formula; case; theory; remark; κ_lat perpendicular to c at 300 K [W m-1 K-1]; κph(300 K) along c [W m-1 K-1]
4H-silicon carbide; H_C center, 4H polytype, H displaced from the quasi-cubic C site, q = +1, defect density 1e20 cm^-3, without phonon-carrier scattering; PBEsol (partly with r2SCAN force constants) + T-matrix and Boltzmann transport; "the same calculation in r2SCAN missed its lab check on dopants that give free carriers; the defect's scattering is probably a little low; from a small supercell, whose images affect the defect strongly; rough, as an atom is too loosely held to be harmonic"; 124; 108